With r2SCAN, we obtain for PbNbS2 (#194) a nearest neighbours (Nb–S) of 2.48 Å and a nearest neighbours (Pb–S) of 2.93 Å.
Calculations on Th(SO4)(OH)2 (Pnma) with r2SCAN yield a nearest neighbours (H–O) of 0.97 Å, a nearest neighbours (S–O) of 1.47 Å and a nearest neighbours (Th–O) of 2.35 Å.
With r2SCAN, we obtain for Li2CuSb (#216) a nearest neighbours (Cu–Sb) of 2.73 Å and a nearest neighbours (Li–Li) of 2.73 Å.
With r²SCAN+U, we obtain for Ba3Sn2MoO9 (#12) a nearest neighbours (Mo–O) of 2.02 Å, a nearest neighbours (Sn–O) of 2.05 Å and a nearest neighbours (Ba–O) of 2.85 Å.
Calculations on InCrO4F (C2/m) with r2SCAN yield a nearest neighbours (Cr–O) of 1.63 Å and a nearest neighbours (In–F) of 2.10 Å.
Calculations on GeBr2F10 (P21/c) with r²SCAN+rVV10 yield a nearest neighbours (Ge–F) of 1.74 Å and a nearest neighbours (Br–F) of 1.75 Å.
Calculations on Sr4Hf3O10 (#64) with r2SCAN yield a nearest neighbours (Hf–O) of 2.07 Å and a nearest neighbours (Sr–O) of 2.45 Å.
With r2SCAN, we obtain for rhombohedral PrAlO3 a nearest neighbours (Al–O) of 1.90 Å and a nearest neighbours (Pr–O) of 2.45 Å.
With r²SCAN+rVV10, we obtain for GeTaF7 (P21) a nearest neighbours (Ta–F) of 1.86 Å and a nearest neighbours (Ge–F) of 1.95 Å.
Calculations on olivine FePO4 (#62) with r²SCAN+U yield a nearest neighbours (P–O) of 1.51 Å and a nearest neighbours (Fe–O) of 1.92 Å.
Calculations on ThPS (#129) with r2SCAN yield a nearest neighbours (P–P) of 2.81 Å and a nearest neighbours (Th–S) of 2.93 Å.
With r2SCAN, we obtain for YTa7O19 (#188) a nearest neighbours (Ta–O) of 1.91 Å and a nearest neighbours (Y–O) of 2.39 Å.
With r2SCAN, we obtain for BiInTeO6 (#163) a nearest neighbours (Te–O) of 1.94 Å, a nearest neighbours (In–O) of 2.16 Å and a nearest neighbours (Bi–O) of 2.39 Å.
Calculations on Mg2Ga2Se3S2 (#164) with r²SCAN+rVV10 yield a nearest neighbours (Ga–S) of 2.19 Å, a nearest neighbours (Ga–Se) of 2.47 Å, a nearest neighbours (Mg–S) of 2.55 Å and a nearest neighbours (Mg–Se) of 2.73 Å.
Calculations on La6MgGe2S14 (#143) with r2SCAN yield a nearest neighbours (Ge–S) of 2.18 Å, a nearest neighbours (Mg–S) of 2.63 Å and a nearest neighbours (La–S) of 2.88 Å.
Calculations on Tl2Co(H2P2O7)2·2H2O (#2) with r²SCAN+U yield a nearest neighbours (H–O) of 0.98 Å, a nearest neighbours (P–O) of 1.50 Å, a nearest neighbours (Co–O) of 2.09 Å and a nearest neighbours (Tl–O) of 2.79 Å.
With r2SCAN, we obtain for BaAuSeF (Cmme) a nearest neighbours (Au–Se) of 2.46 Å and a nearest neighbours (Ba–F) of 2.67 Å.
Calculations on PbSeO3 (P21/m) with r2SCAN yield a nearest neighbours (Se–O) of 1.69 Å and a nearest neighbours (Pb–O) of 2.49 Å.
Calculations on Mn2Ga (I4/mmm) with r2SCAN yield a nearest neighbours (Mn–Ga) of 2.69 Å and a nearest neighbours (Mn–Mn) of 2.69 Å.
Calculations on HfCl4 (#13) with r²SCAN+rVV10 yield a nearest neighbours (Hf–Cl) of 2.31 Å.
Calculations on SrLaAl3O7 (Cmm2) with r2SCAN yield a nearest neighbours (Al–O) of 1.73 Å, a nearest neighbours (La–O) of 2.38 Å and a nearest neighbours (Sr–O) of 2.55 Å.
With r²SCAN+rVV10, we obtain for B1 CeP a nearest neighbours (Ce–P) of 2.95 Å.
With r²SCAN+U, we obtain for BaMo2O2(P2O7)2 (#14) a nearest neighbours (P–O) of 1.48 Å, a nearest neighbours (Mo–O) of 1.68 Å and a nearest neighbours (Ba–O) of 2.67 Å.
With r2SCAN, we obtain for barytocalcite BaCa(CO3)2 a nearest neighbours (C–O) of 1.27 Å, a nearest neighbours (Ca–O) of 2.31 Å and a nearest neighbours (Ba–O) of 2.74 Å.